Computed values

SiO$_{2}$ (100) [P4$_{1}$2$_{1}$2]/Ru (10$\bar{1}$1) interface
functional: r2SCAN+rVV10
remark: an idealized interface; this method failed its lab check
inverse interface capacitance with frozen ions: -2.1 m²/F
added equivalent oxide thickness with frozen ions: -0.7 Å